First-principles data

ZrTa₃C₄ (space group #221) by DFT-LDA (remark: doubtful: it includes the strain energy of another functional's geometry) → mixing energy relative to ZrC and TaC in the Fm3̄m structure -8.635 meV/atom